1. Mg2Ge2As3P (No. 5): MACE-MPA-0 (machine-learned potential) bulk elastic modulus 59 GPa
2. löllingite (iron diarsenide): r²SCAN bulk elastic modulus 152 GPa
3. ordered YSi1.5Ge0.5 (No. 20): PBEsol bulk elastic modulus 88 GPa
4. Ti2CuAl (Pmmm): EAM (force field) (remark: doubtful: it relaxed to a cell whose proportions differ from the given one's by over 8%) bulk elastic modulus 102 GPa
5. vanadium cobalt silicide (VCoSi) (No. 216): PET-OMat-S (machine-learned potential) bulk elastic modulus 191 GPa
6. Zr2AuAl3 (R-3m): EAM (force field) bulk elastic modulus 114 GPa
7. PbGe9Si2 (No. 156): PBEsol bulk elastic modulus 65 GPa
8. Ag2CdSiSSe3 (No. 8): LDA bulk elastic modulus 64 GPa